Simulation summary

CoPt4 (space group I4/m, tetragonal) by r2SCAN meta-GGA => formation enthalpy -0.08 eV atom⁻¹
GaAlB2N4 (space group R3m, rhombohedral), P = 6 GPa by r2SCAN meta-GGA => lattice constant a 2.843 Å, unit-cell parameter c 28.14 Å, ρ 4.408 g/cm³, mean nearest-neighbour distance 1.653 Å, shortest N nearest-neighbour distance 1.506 Å, largest N–ligand distance in the first coordination shell 1.920 Å
ScGaN2 (space group Cm), +2% uniaxial strain along [010] by rVV10 => calculated minimum vertical band gap 1.691 eV
VPd7 (space group I4/mmm), +2% uniaxial strain along [110], other dimensions held by TASK => electronic DOS in a window of about ±0.2 eV centered on the Fermi energy 0.825 states/eV per atom
CuBiHfS4 (space group Imma) by PET-OMat-S (machine-learned potential) => bulk modulus K 63 GPa
In4Al3P6As (space group Cm, monoclinic) by r²SCAN+D3(BJ)-ATM => calculated bandgap 1.89 eV
CSi9 (space group I-4, tetragonal) by B1WC => calculated minimum vertical band gap 1.855 eV
KRbPdH2 (space group Cmcm) by r2SCAN meta-GGA => ρ 3.488 g/cm³, mean nearest-neighbour distance 2.163 Å, lattice constant a 5.962 Å, length of lattice vector b 12.52 Å, unit-cell parameter c 5.943 Å, average distance d_avg from Rb to the 5 nearest atoms 2.966 Å